Calculated properties

formula; case; functional; remark; result
[TeO(C₆H₄O₂)(OH)₃]⁻ = [TeO₂(C₆H₄O₂)(OH)₂]²⁻ + H⁺ (aqueous); ligand, in any protonation state: catecholate; r²SCAN-D4/SMD//B3LYP-D4 with 12 explicit outer waters; "the same calculation in ωB97M-V/SMD missed its lab check; the method's mean absolute error on like measurements is 2.6 log units"; acid dissociation constant (pKa) at 25 °C 7.4
[Ti(NH₃)(H₂O)₅]³⁺(aq) ⇌ [Ti(NH₃)(OH)(H₂O)₄]²⁺(aq) + H⁺(aq); -; PBE0-D3(BJ)/SMD//B3LYP-D4 with 12 explicit outer waters; "the same calculation in ωB97M-V/SMD missed its lab check; the method's mean absolute error on like measurements is 2.2 log units"; acid dissociation constant (pKa) at 25 °C -0.8
[Pd(C₃H₃O₄)(H₂O)₃]⁺ = [Pd(C₃H₂O₄)(H₂O)₂] + H₂O + H⁺ (aqueous); ligand, in any protonation state: malonate; PBE0-D3(BJ)/SMD//B3LYP-D4 with no outer waters and a literature proton hydration energy; "the same calculation in ωB97M-V/SMD missed its lab check; the method's mean absolute error on like measurements is 4.1 log units"; acid dissociation constant (pKa) at 25 °C -2.3
solution-phase equilibrium [Fe(NO₃)(H₂O)₅]⁺ ⇄ [Fe(NO₃)(OH)(H₂O)₄] + H⁺ (solvent: water); ligand, in any protonation state: nitrate; ωB97M-V/SMD//B3LYP-D4 with 12 explicit outer waters; "this method missed its lab check; the method's mean absolute error on like measurements is 1.6 log units"; "acid dissociation constant (pKa) at 25 °C 5.8; standard Gibbs free energy of reaction at 25 °C 33.1 kJ mol⁻¹"
[Au(C₃H₃O₄)(OH)(H₂O)₂]⁺ = [Au(C₃H₂O₄)(OH)(H₂O)] + H₂O + H⁺ (aqueous); ligand, in any protonation state: malonate; ωB97M-V/C-PCM//B3LYP-D4 with no outer waters and a literature proton hydration energy; the same calculation in ωB97M-V/SMD missed its lab check; acid dissociation constant (pKa) at 25 °C -10.6
equilibrium [Sc(SO₄)(H₂O)₅]⁺ + H₂O ⇌ [Sc(SO₄)(OH)(H₂O)₅] + H⁺ in aqueous solution; ligand, in any protonation state: sulfate; r²SCAN-D4/SMD//B3LYP-D4 with 12 explicit outer waters; "the same calculation in ωB97M-V/SMD missed its lab check; the method's mean absolute error on like measurements is 2.6 log units"; acid dissociation constant (pKa) at 25 °C 5.4
the aqueous equilibrium [Ce(C10H12N2O8)(H2O)2]⁻ ⇌ [Ce(C10H12N2O8)(OH)]²⁻ + H2O + H⁺; ligand, in any protonation state: ethylenediaminetetraacetate; ωB97M-V/C-PCM//B3LYP-D4 with no outer waters and a literature proton hydration energy; the same calculation in ωB97M-V/SMD missed its lab check; acid dissociation constant (pKa) at 25 °C 12.5
dissociation of aqueous [Hf(C₂H₅NO₂)(OH)₂(H₂O)₃]²⁺ into [Hf(C₂H₄NO₂)(OH)₂(H₂O)₃]⁺ and H⁺; ligand, in any protonation state: glycinate; r²SCAN-D4/SMD//B3LYP-D4 with no outer waters and a literature proton hydration energy; "the same calculation in ωB97M-V/SMD missed its lab check; the method's mean absolute error on like measurements is 4.0 log units"; acid dissociation constant (pKa) at 25 °C 1.3